Computed values

Task: estimate the PBEsol at r2SCAN's lattice result for Li in an interstitial position next to Si incorporated on the As sublattice (Li_i–Si_As) in ZB GaAs (defect charge 0, point group C3v).
Answer: Li–Si bond length at the defect (64-site supercell, single k-point) 2.472 Å and average distance between the defect Si and its 4 neighbouring Ga atoms in a supercell of 64 lattice sites sampled at a single k-point 2.403 Å